LDA gives a substitutional As impurity at the S site (site 2 of 2) in ordered CuBS1.5Se0.5 [C2, No. 5] (1-in-12 replacement) (remark: doubtful: it includes the strain energy of another functional's geometry) a substitution energy of 1.99 eV. HSE06 predicts that Al5AsSb4 [I-4] has a theoretical largest spacing between adjacent energy levels near the Fermi level of 1.850 eV and a theoretical E_gap (HOMO-LUMO) of 1.850 eV. r²SCAN gives a substitutional Pb impurity at the Hf site in CrHfCN [P4/mmm, No. 123] (1-in-8 replacement) a lattice parameter a of 3.183 angstrom, a length of lattice vector c of 4.377 angstrom, a mean dopant–neighbour distance over the 6 closest atoms of 2.289 angstrom and a relative variation of the volume per atom of 1.684 %. r²SCAN predicts that a neutral Fe-on-Ga antisite in Cr2FeGaN [P4/mmm] (30-atom cell, from the pure elements) (remark: doubtful: the cell may not be fully relaxed) has an energy of formation of 0.25 eV. HSE06 gives Na2CdTiO4 [I-4, No. 82] a theoretical largest spacing between adjacent energy levels near the Fermi level of 4.345 eV and a theoretical E_gap (HOMO-LUMO) of 4.345 eV. TM gives the (100) K2MnI5 surface [I4mm, No. 107] (8.3 Å thick) an electron affinity (EA) of 5.24 eV. r²SCAN gives Sr substituting for Y (next to 12 Y) in CaY3 [P-6m2] (1 in 27) a D(E) averaged from about 0.4 eV below to about 0.4 eV above EF of 1.630 states/eV per atom. r²SCAN gives the (100) ordered Cd0.8Zn0.2S0.8Se0.2 surface [Imm2, No. 44] (8.1 Å thick) an electron affinity (EA) of 4.09 eV. r²SCAN predicts that a neutral Ga self-interstitial in Ba2Ga3Al4Ge [P-4m2, No. 115] (40-atom simulation cell) has a maximum displacement of a host atom from its unrelaxed position of 1.129 angstrom. r²SCAN predicts that V5Mo [C2/m, No. 12] has a lattice parameter a of 9.030 angstrom, a unit cell dimension b of 4.254 angstrom, a length of lattice vector c of 5.206 angstrom, a density ρ of 7.122 g/cm^3, an average distance from each atom to its closest neighbor of 2.574 angstrom and a conventional unit cell angle β of 125.1 deg. LDA predicts that HfZr5AlAs2 [Amm2, No. 38] (remark: doubtful: it includes the strain energy of another functional's geometry) has an energy of mixing ΔE_mix (reference states: Zr6AlAs2 and Hf6AlAs2, both in space group P-62m) of 13.99 meV per atom. r²SCAN predicts that a neutral Au antisite on the Cu site in BaAu8Cu4 [C2/m, No. 12] (26-atom simulation cell) has a mean radial shift ⟨Δr⟩ of the defect's first neighbours (negative if inward) of 0.078 angstrom and a maximum displacement of a host atom from its unrelaxed position of 0.107 angstrom. r²SCAN predicts that a substitutional Ag impurity at the W site in triclinic CuWO4 [P-1, No. 2] (1-in-4 replacement) (remark: not the ground state) has a lattice parameter a of 4.608 angstrom, a unit cell dimension b of 4.941 angstrom, a length of lattice vector c of 5.751 angstrom, a mean dopant–neighbour distance over the 6 closest atoms of 2.068 angstrom and a relative variation of the volume per atom of -2.558 %. HSE06 gives the (110) surface of BaCuBi [I41md] (5.0 Å film) an E_vac − E_VBM of 3.70 eV. r2SCAN-L predicts that a substitutional Te impurity at the Ta site in NiTa2O6 [P4_2/mnm, No. 136] (1-in-8 replacement) (remark: doubtful: the moment doesn't fit the electron count, so bands are partly filled on this k-mesh) has a total magnetic moment per cell of 7.667 μB and a largest atomic spin magnetic moment of 1.619 μB. r2SCAN-L predicts that a neutral S self-interstitial in Nb6InS8 [P3, No. 143] (30-atom simulation cell) has a D(E) averaged from about 0.4 eV below to about 0.4 eV above EF of 0.252 states/eV per atom.